With r²SCAN, we obtain for Au1 Rh1 Zr2 (space group P4/mmm) an unscreened Drude plasma energy of 4.51 eV, a minimum principal-axis bare plasma energy ħω_p,min of 2.60 eV, an energy of the lowest-lying plasmon of 11.93 eV, a plasmonic figure of merit −ε′/ε″ at 633 nm of 0.86, a total solar absorptance of an opaque surface of 35 % and a VLT (10 nm film) of 42 %.
With r²SCAN, we obtain for Au2 Sc2 Zr1 (space group P4/mbm) a λ at the reflectance dip of 390 nm and a reflectance at the local minimum of the reflection spectrum of 38 %.
With r²SCAN+U+rVV10, we obtain for Bi2 Cu1 F12 (space group P$\bar{1}$) an average net Bader charge per Bi atom of 3.00 e, an average net Bader charge per Cu atom of 1.52 e and an average net Bader charge per F atom of -0.63 e.
Calculations on La3WO6(BO3) (space group P63) with HSE06 yield a theoretical direct band gap of 4.88 eV, a theoretical fundamental gap including spin–orbit effects of 4.84 eV and a theoretical SOC-corrected minimum direct gap of 4.85 eV.